* β-Si3N4 [P63/m], C on Si's site next to P on Si's site, charge 0, spin 1/2, about C1 symmetry, nucleus: Si with 4 N at 1.75 to 1.78 Å, 2.99 Å from the atom with the most spin: PBEsol on HSE06 geometries site spin magnetisation (Voronoi-cell integration) 0.028 electrons
* N(CH3)2 adsorbed on Al-terminated Al3Ti(110): rev-vdW-DF2 d_min(N–Al), adsorbate N to surface Al 2.01 Å, C–H bond distance in the adsorbate 1.10 Å, C–N bond distance in the adsorbate 1.48 Å
* adlayer of SiH on the Si-terminated (111) surface of CoSi2, surface cell area 1.12 nm²: rev-vdW-DF2 work function at a coverage of 10.8 per nm² 4.42 eV, mean net charge per adsorbate from Bader analysis, coverage 10.8 per nm² 0.05 e, work function at a coverage of 13.5 per nm² 4.19 eV, mean net charge per adsorbate from Bader analysis, coverage 13.5 per nm² 0.05 e
* m-TaS3, r²SCAN geometry, b < a < c setting: LAK + Boltzmann transport with a constant relaxation time (remark: the same calculation in r2SCAN missed its lab check on Hall coefficients for a constant mean free path; without dispersion, so weakly bound layers or chains may lie too far apart; a component's sign depends on the scattering that is assumed; so anisotropic that a polycrystal's value can lie far from the mean; numerically unsure, as it hardly conducts in one direction) low-field ordinary Hall constant at 295 K, averaged over field directions (positive if hole-like) -21.4 ×10⁻¹⁰ m³/C
* amorphous InGaZnO4, O atom (bonded to 1 In, 1 Ga and 1 Zn; 3.03 Å from the defect) at an O vacancy (charge 0; the missing O was bonded to 2 In, 1 Ga and 1 Zn; nearest metals In at 2.1 Å, Zn at 2.2 Å, In at 2.3 Å, Ga at 2.4 Å and Zn at 3.3 Å): HSE06 on r2SCAN geometries (remark: such values missed their lab check; a learned potential made the glass) ¹⁷O quadrupolar coupling constant C_Q 4.71 MHz
* AlN(0001) with 0.75 ML NH2 + 0.25 ML NH3 on the surface Al atoms, bis(cyclopentadienyl)ruthenium adsorbed, surface cell area 1.00 nm², p = 10 Pa: transition-state theory on r2SCAN+rVV10 (remark: not checked against measurements; the polar slab has an unscreened field) log10(equilibrium coverage) of the molecularly adsorbed species at 250 °C, as a fraction of sites and with reactions neglected -7.7
* aqueous oxidation of the Ge-Ge bond of GeH3-GeH3 (a cluster model of germanium) by HO2⁻, one-step oxidation, [etchant] = 1 M, 3 extra explicit H2O: ωB97M-V/C-PCM//B3LYP-D4 (remark: this method missed its lab check; the change with temperature is unreliable; probably too high, as this functional overestimates saddles with a long O-O bond; ωB97M-V's barriers for Ge and SiGe are far above those from measured etch rates) log10 of the pseudo-first-order Eyring rate constant per bond in s⁻¹ at 80 °C and 1 mol/L etchant -5.3
* clean Ru(0001), HfI4 adsorbed on a full inhibitor layer of (dimethylamino)trimethylsilane (bound by SiMe3(NMe2) → SiC5H14N* + ½ H2; 1.9 per nm²), less one molecule per cell,, 1.57 nm² supercell: r2SCAN+rVV10 nearest-neighbor distance from the molecule's I to surface Ru 2.71 Å, nearest-neighbor distance from the molecule's Hf to surface Ru 2.46 Å, h(Hf) of the precursor above the uppermost heavy atom of the unperturbed layer -2.5 Å, net molecular charge in the adsorbed state (Bader partitioning) -0.05 e
* gaseous Rh(MeCp)(C2H4), name: (ethylene)(methylcyclopentadienyl)rhodium: ωB97M-V without VV10//ωB97X-D3(BJ) permanent dipole moment (PDM) 1.00 D
* the (101)[010] symmetric tilt grain boundary in θ-CuAl2: RPBE (remark: not checked against measurements; a lower structure may exist) work of separation of the interface 1.80 J/m^2
* bare WC(0001), ending in W, reaction H2 → H* + H*, 0.88 nm² supercell: optB88-vdW//r2SCAN+rVV10 (remark: not checked against measurements) reaction energy from the separated reactants to the adsorbed products, with the surface annealed -1.91 eV
* MoSi2 [I4/mmm], Ni on Mo's site, rich limits set by the pure elements or spontaneous vacancies, ignoring other compounds: PBEsol on r2SCAN geometries (remark: not checked against measurements; may not be converged with the cell's size) dissolution energy of Ni from bulk Ni (Mo-rich) 2.12 eV, dissolution energy of Ni from bulk Ni (Si-rich) 0.32 eV
* dissociation of gaseous TiCl2I⁺ into TiCl2 and I⁺: ωB97M-V//ωB97X-D3(BJ) (remark: not checked against measurements; includes a large, rough spin-orbit shift; unsure, as CCSD(T) disagrees) dissociation energy at 0 K 4.16 eV
* pseudomorphic vanadium on palladium (100), θ = 2 ML: r2SCAN+rVV10 (remark: the slab's magnetism may be an artefact) electronic work function (EWF) 3.63 eV, closest film–substrate contact to Pd, first film layer 2.63 Å, q_Bader per atom (first layer) 0.50 e, layer-resolved Hirshfeld spin moment per atom of the top layer, absolute value 2.18 μ_B, εd − EF (top layer) 0.61 eV
* Si2N2O [Cmc21], Fe on Si's site, charge -1, spin 5/2, about C1 symmetry, nucleus: N with 2 Si at 1.67 to 1.68 Å and 1 Fe at 1.90 Å, 1.9 Å from the atom with the most spin: r2SCAN on HSE06 geometries (remark: in a test radical the isotropic part was over 25% off the all-electron value) isotropic part of the nitrogen-14 hyperfine tensor 6.17 MHz, ¹⁴N dipolar HFCC A_dip (A∥ = A_iso + 2A_dip) 0.84 MHz
* ZnTe [F-43m], slip by 1/6[11-2] on (111), in the glide set, with 10×10²⁰ free electrons per cm³: HSE06 on r2SCAN geometries (remark: not checked against measurements) unstable stacking fault energy γ_usf with relaxation only normal to the slip plane 593 mJ/m², γ-surface energy at the full slip vector, atoms relaxed only perpendicular to the slip plane 21.3 mJ/m²
* reaction Ir(acac)(CO)* → Ir(acac)* + CO* on Al/Ir-terminated IrAl(110), acac: acetylacetonate: rev-vdW-DF2 (remark: this method puts whole depositions too far uphill) ΔE_rxn (species adsorbed separately) 0.16 eV
* bare, unpassivated (0001) surface of the α polymorph of Al2O3, C atom (bonded to H and 2 C) of intact adsorbed acetylacetone (enol), surface coverage 0.73 nm⁻²: HSE06 ΔSCF on r2SCAN+rVV10 geometries (remark: not checked against measurements; at best metastable, as a reacted form is lower; less sure, as electrons probably drifted into a level that the hole pulls down) C 1s XPS chemical shift vs. C bonded to H and 2 C in the free acetylacetone (Hacac) molecule 0.57 eV
* bare (100)-oriented germanium surface with asymmetric dimers in a primitive (2×2) pattern, F atom (bonded to Ge of the surface; F-surface Ge 1.77 Å) of reacted XeF2 (split into Xe (with no bond to the surface) and 2 × F (on Ge)), surface coverage 0.78 nm⁻²: r2SCAN+rVV10 (remark: other products may be lower) height relative to the topmost heavy atom of the surface before adsorption 1.2 Å
* [NbOF2(OH)(H2O)2]⁰(aq), geometry: octahedral, multiplicity: 1: B3LYP-D4/C-PCM with 12 explicit outer waters ⟨d(Nb–F)⟩ 1.978 Å, mean distance from niobium to its oxo oxygen atoms 1.746 Å, average Nb–O distance to the hydroxo ligands 1.891 Å, average Nb–OH₂ bond length 2.259 Å, number of hydrogen bonds accepted from the solute by outer-shell water molecules 5, number of solute–outer water hydrogen bonds with the solute as acceptor 4
* fluorinated wurtzite ZnO (10-10) surface with an F coverage of 11.9 nm⁻², reaction Zn* + 2 F* + 2 PEt3(g) → Zn vacancy + ZnF2(PEt3)2(g) at a top Zn atom (originally bonded to 4 F and 1 O), 1.34 nm² surface cell: RPBE//r2SCAN+rVV10 (remark: not checked against measurements; the surface is metastable, as it has a lower form) energy change of the overall reaction per etched atom 0.21 eV
* Si(111), with one H on each top Si atom, after replacing 7.8 H per nm² by Br, removal of one surface atom as SiBr4(g), 1.15 nm² cell: r2SCAN+rVV10 (remark: not checked against measurements; an upper bound) minimum removal energy over the sites sampled, any ligands coming from the surface 6.63 eV
* Re [P63/mmc, hexagonal], migration of the rhenium vacancy, host-atom diffusion: r2SCAN (remark: not checked against measurements) migration barrier in all three dimensions 1.67 eV
* amorphous WO3 surface bearing 4.1 OH groups per square nanometer, a model of the native oxide on W metal, reaction O-H* + HfCl4 → O-HfCl3* + HCl at a full inhibitor layer of (dimethylamino)trimethylsilane (bound by SiMe3(NMe2) + H* → SiC3H9* + C2H7N; 2.7 per nm²), less one molecule per cell,, 1.46 nm² supercell: rev-vdW-DF2//r2SCAN+rVV10 (remark: not checked against measurements; from a constrained structure, not a true saddle; one patch of a glass that a learned potential made) TS energy relative to separated reactants 0.77 eV, barrier height measured from the adsorbed state 1.71 eV, inhibitor-induced shift in transition-state energy (inhibited minus uninhibited surface, each at its best site) 1.37 eV
* gas-phase reaction BMe2(SiCl3) → BMe2 + SiCl3: ωB97M(2)//PBE0-D3(BJ) (remark: not checked against measurements) bond dissociation enthalpy at 298 K 377.1 kJ mol⁻¹
* wurtzite BeO [P63mc, hexagonal], substitutional carbon on the beryllium site: r2SCAN with HSE06 band edges ZPL (h⁺ capture at q = 0) 5.00 eV, lattice relaxation energy for hole capture by the 0 charge state 2.79 eV, average phonon energy ⟨ħω⟩ for hole trapping at a defect of charge 0 98 meV, lower bound on the HR factor for hole capture at charge 0 28.4, classical NMP hole-capture barrier (initial charge state 0) 0.44 eV, luminescence band width at 300 K for capture of a hole by the defect with charge 0 1.26 eV
* Cu [Fm-3m, cubic], Si on Cu's site at the 1/2⟨110⟩ edge dislocation, b = 1/2⟨110⟩, line direction ⟨112⟩, slip plane (111), defect spacing of 8.7 Å along the line: PBEsol nearest-neighbor distance of Si in the bulk 2.51 Å, net charge on the silicon atom from Löwdin population analysis, in the bulk -1.04 e
* amorphous mixed oxide of indium, gallium and zinc in the atomic proportions 5:1:3, Ga atom (neighbours O at 1.89, 1.91, 2.00 and 2.03 Å; H at 1.73 Å; nearest metal In at 3.08 Å; 1.73 Å from the defect) at an O vacancy holding two H (charge +2; as one H on metal and a hydroxyl; the missing O was bonded to 3 In and 1 Ga; nearest metals Ga at 1.8 Å, In at 2.3 Å, In at 2.3 Å, In at 2.3 Å and In at 3.5 Å): LAK ΔSCF on r2SCAN geometries (remark: not checked against measurements; a learned potential made the glass; without the cell's charged background, about 0.2 eV higher per unit of positive charge) ΔBE(Ga 2p) relative to the Ga mean in the defect-free film 0.42 eV
* amorphous Ta2O5 with 4.7 OH per nm², MoCl5 adsorbed on a full inhibitor layer of ethanol (bound by EtOH + OH* → C2H5O* + H2O; 4.7 per nm²), 1.27 nm² cell: HSE06-D3(BJ)//r2SCAN+rVV10 (remark: not checked against measurements; it binds more strongly between the inhibitors; one patch of a glass that a learned potential made; the slab has a lower form) ΔE_ads for the molecularly adsorbed state (negative = stable) -0.66 eV
* amorphous mixed oxide of indium, gallium and zinc in the atomic proportions 2:3:1, Ga atom (bonded to 4 O; 3.60 Å from the defect) at interstitial H (charge +1; as a hydroxyl; nearest metals Ga at 2.4 Å, In at 2.4 Å, Zn at 2.5 Å, Ga at 2.6 Å and Ga at 2.9 Å): r2SCAN (remark: not checked against measurements; a learned potential made the glass; without the cell's charged background, about 0.2 eV higher per unit of positive charge; with the core hole its sign may differ) Ga 1s XPS binding energy shift (initial-state approximation) referenced to the mean of all Ga sites in the defect-free film 0.29 eV, Ga 1s binding energy shift in the initial-state approximation, relative to the same atom without the defect 0.05 eV
* acetic acid adsorbed on fluorinated anatase TiO2(101), with 5.2 terminal F and 5.2 bridging F per nm², intact molecule, surface coverage 0.86 nm^-2: rev-vdW-DF2//r2SCAN+rVV10 (remark: not checked against measurements) energy of adsorption, negative when adsorption is favorable -0.52 eV
* NaCl-type LuS, grain-boundary-free, perfectly rough surfaces (p = 0), orientationally averaged: PBEsol + a Boltzmann size-effect model (remark: not checked against measurements; its bulk resistivity comes from a calculation that missed its lab check) thin-film resistivity at 295 K and 5 nm thickness 28.2 μΩ cm, thin-film resistivity at 295 K and 10 nm thickness 23.4 μΩ cm, thin-film resistivity at 295 K and 20 nm thickness 21.1 μΩ cm, thin-film resistivity at 295 K and 50 nm thickness 19.9 μΩ cm